Computed values

formula, space group, method, result
Ni2CrSe4, C2/m, r2SCAN meta-GGA, volumetric mass density 6.39 g/cm^3; energy relative to the most stable decomposition products 56 meV per atom; energy of cohesion 3.75 eV/atom; D(E_F) 0.39 per eV per atom
cubic Mg6TiO8, Fm-3m, "r2SCAN+U, scaled to measurement", E_em(Mn²⁺) from r²SCAN+U 1.72 eV